DFT results

## SrRuIrO6 [P312], neutral Sr self-interstitial, 27 atoms per supercell
LDA results
remark: doubtful: the moment doesn't fit the electron count, so bands are partly filled on this k-mesh
total spin magnetic moment of the cell: 4.742 μB
maximum local spin moment: 0.946 μB

## Rb3KAg2Sb2 [Pm], Te at the Sb position (site 2 of 2), 1 in every 8 substituted
HSE06 results
remark: doubtful
total spin magnetic moment of the cell: 1 μB

## Tl2InTiCl6 [R-3], Mn substituting for Ti, 1 in 4
r2SCAN results
total spin magnetic moment of the cell: 7 μB
maximum local spin moment: 4.538 μB

## NaCNS [Pnma], Cl at the S position, 1 in every 8 substituted
r2SCAN results
total spin magnetic moment of the cell: 1 μB
maximum local spin moment: 0.348 μB

## AgAlS2 [P3m1], Ta at the Ag position, 1 in every 9 substituted
r2SCAN results
total spin magnetic moment of the cell: 3.933 μB
maximum local spin moment: 1.504 μB

## InGaNAs [Pmc2_1], Si at the N position, 1 in every 8 substituted
r2SCAN+D4 results
total spin magnetic moment of the cell: 0.944 μB
maximum local spin moment: 0.171 μB

## MnNb2S4Se2 [P3m1], Hf at the Nb position (site 2 of 2), 1 in every 8 substituted
HSE12 results
remark: not the ground state
total spin magnetic moment of the cell: 18.82 μB
maximum local spin moment: 3.947 μB

## Hg3Zn5S6Se2 [P3m1], neutral vacant Hg site (site 1 of 3), 48 atoms per supercell
r2SCAN results
remark: doubtful
total spin magnetic moment of the cell: 0.255 μB
maximum local spin moment: 0.026 μB

## InSbGeTe4 [R3m], neutral Sb vacancy, 28-atom cell
HSE06 results
remark: doubtful
total spin magnetic moment of the cell: 0.250 μB
maximum local spin moment: 0.042 μB

## FrAgGeF6 [P312], neutral Ag self-interstitial, 27 atoms per supercell
TASK results
total spin magnetic moment of the cell: 0.998 μB
maximum local spin moment: 0.299 μB

## InGa5S6 [P3m1], Sn at the In position, 1 in every 4 substituted
r2SCAN+D3(BJ) results
remark: doubtful
total spin magnetic moment of the cell: 0.333 μB
maximum local spin moment: 0.056 μB

## Cs3IrF6 [C2/m], neutral F self-interstitial, 30 atoms per supercell
PBEsol results
total spin magnetic moment of the cell: 1 μB